GW (G₀W₀@HSE06) gives Bi4P2Se3S (space group Cm) (remark: doubtful: the step to a band edge, which was taken from another method's bands, may not hold here) a calculated band gap of 0.68 eV.